Computed values

formula  symmetry  method  remark  energy of mixing from LuVO4 and LuNbO4 in the I41/a structure [meV/atom]
Lu2NbVO8  I-4, #82  PBEsol  doubtful: the cell and its end members may not have kept one structure  5.747